Relaxed structures from a DFT study of one Si atom on free-standing monolayer h-BN with a single B vacancy

They can include metastable forms, forms that only their symmetry keeps from distorting, and reference structures, such as a clean host or a free molecule. Many lattices were held, and may come from another functional. Learned potentials proposed many of the starting structures, and made any amorphous part.

A sheet (35 B, 36 N and 1 Si atoms, net moment 1 μB), relaxed in r2SCAN+rVV10:
72
Lattice="14.9898 0 0 -7.4949 12.9816 0 0 0 14" pbc="T T F"
N -2.502 5.772 6.348
B -1.252 6.492 6.32
B 1.248 6.492 6.325
N -3.749 7.931 6.345
N -1.251 7.933 6.278
N 1.248 7.933 6.282
B -2.5 8.654 6.318
B -0.002 8.655 6.274
B 2.496 8.653 6.322
N -2.499 10.096 6.349
N -0.002 10.097 6.281
B -1.25 10.819 6.322
B 1.246 10.819 6.322
B 7.493 0.002 6.359
N 7.493 1.444 6.388
B 6.243 2.165 6.424
B 8.743 2.165 6.42
N 6.244 3.606 6.418
N 8.742 3.606 6.413
B 4.995 4.326 6.424
B 7.493 4.327 6.407
B 9.991 4.326 6.416
N -0.002 5.772 6.354
N 2.498 5.772 6.358
N 4.996 5.769 6.388
N 7.493 5.769 6.412
N 9.99 5.769 6.379
B 3.747 6.49 6.359
B 6.245 6.491 6.419
B 8.741 6.491 6.414
B 11.239 6.49 6.35
N 3.745 7.93 6.352
B 9.995 8.646 6.446
N 2.495 10.096 6.351
N -1.248 12.261 6.355
N 1.244 12.261 6.353
B 5.004 0.001 6.456
B 9.982 0.001 6.453
N 4.995 1.444 6.487
N 9.992 1.444 6.482
N -1.259 3.624 6.549
N 3.747 3.606 6.489
N 11.24 3.606 6.479
B -0.002 4.336 6.488
B 2.502 4.335 6.459
B 12.484 4.335 6.451
N 6.245 7.933 6.478
N 8.741 7.933 6.475
B 4.991 8.646 6.45
N -4.987 10.081 6.544
N 4.983 10.081 6.545
B -3.742 10.814 6.482
B 3.738 10.814 6.483
N -3.73 12.258 6.549
N 3.726 12.258 6.548
B 3.746 2.164 6.586
B 11.241 2.164 6.579
N 1.255 3.624 6.554
B 7.493 8.655 6.575
N 2.503 1.447 6.791
N 12.483 1.446 6.788
B -1.264 2.209 6.813
B 1.26 2.209 6.816
N 7.493 10.089 6.783
B -6.215 10.784 6.807
B 6.211 10.784 6.807
B -4.953 12.97 6.811
B 4.949 12.97 6.81
N -0.002 1.577 7.084
N -6.132 12.193 7.078
N 6.127 12.193 7.077
Si 7.493 12.98 7.726
